Computed values

## adlayer of Cp on Ni-terminated δ-Ni2Si(100) (axes b < a < c), slab area 1.05 × 10⁻¹⁴ cm² per cell
rev-vdW-DF2 results
remark: not checked against measurements
mean formation energy per adsorbate (1.0 per nm², against CH4(g) and H2(g)): 4.49 eV
mean formation energy per adsorbate (1.9 per nm², against CH4(g) and H2(g)): 4.52 eV
mean formation energy per adsorbate (2.9 per nm², against CH4(g) and H2(g)): 5.01 eV
mean formation energy per adsorbate (3.8 per nm², against CH4(g) and H2(g)): 5.24 eV

## non-crystalline SiO₂ with 4.1 surface OH groups per square nanometer, reaction O-H* + AlMe2(OiPr) → O-AlMe(OiPr)* + CH4 (AlMe2(OiPr) = isopropoxodimethylaluminium), 1.45 nm² of surface per supercell
optB88-vdW//r2SCAN+rVV10 results
remark: r2SCAN+rVV10 missed its lab check on barriers; one patch of a glass that a learned potential made; the adsorbed and transition states count from slightly different forms of the surface; the slab has a lower form
activation barrier (from the adsorbed state): 0.79 eV

## AlN, N-site Cl, charge q = 0, with off-site relaxation of Cl
HSE06 results
on-site force constant of Cl (softest direction): 7.4 eV/Å²
on-site force constant of Cl (intermediate direction): 7.4 eV/Å²
on-site force constant of Cl (stiffest direction): 25.1 eV/Å²

## amorphous form of InGaZnO₄, O atom (bonded to 2 In and 1 Ga; 3.94 Å from the defect) at an O vacancy (charge 0; the missing O was bonded to 2 In and 1 Zn; nearest metals In at 1.8 Å, In at 1.8 Å, Zn at 2.9 Å, Zn at 3.4 Å and Ga at 3.6 Å)
LAK on r2SCAN geometries results
remark: such values missed their lab check; a learned potential made the glass
quadrupole coupling C_Q of ¹⁷O: 4.94 MHz

## cubic diamond (C), O on a lattice site
r²SCAN results
remark: the spin is unsure
unpaired electrons (charge +2): 0.0
unpaired electrons (charge +1): 1
unpaired electrons (charge -1): 1
unpaired electrons (charge -2): 0.0
local moment on the O atom (charge +1, in its PAW sphere): 0.07 μB
local moment on the O atom (charge -1, in its PAW sphere): 0.09 μB

## the gas-phase ligand exchange Rh(acac)3 + AlH3 → RhH(acac)2 + AlH2(acac), acac: acetylacetonate
ωB97X-D3(BJ) results
Rh-H distance (new bond in the first product): 1.49 Å
Rh-H Mayer bond order (new bond in the first product): 0.98
Hirshfeld charge on the Rh in the first product: 0.45 e
Al-O distance (new bond in the second product): 1.84 Å
Al-O Mayer bond order (new bond in the second product): 1.38
Hirshfeld charge on the Al in the second product: 0.41 e

## amorphous Si₃N₄, surface groups: 4.3 NH₂/nm² + 4.3 NH/nm², MoCl5 adsorbed on a full inhibitor layer of benzotriazole (bound by benzotriazole + NH2* → C6H4N3* + NH3; 3.4 per nm²), less one molecule per cell,, 1.16 nm² of surface per supercell
transition-state theory on optB88-vdW//r2SCAN+rVV10 results
remark: not checked against measurements; one patch of a glass that a learned potential made; the slab has a lower form; with estimated vibrations
Arrhenius activation energy of molecular desorption (400 °C): 1.39 eV
log10 of the rate constant of molecular desorption in s⁻¹ (250 °C): 5.7
log10 of the rate constant of molecular desorption in s⁻¹ (400 °C): 8.7
log10 of the rate constant of molecular desorption in s⁻¹ (550 °C): 10.6

## AsH₃ on a Si(100)-(2×1) slab whose dimers each hold one NH₂ and one H, with all NH₂ on the same side of the row, 0.85 intact molecules per nm²
r2SCAN+rVV10 results
remark: not checked against measurements
adsorption energy (negative if bound): -0.20 eV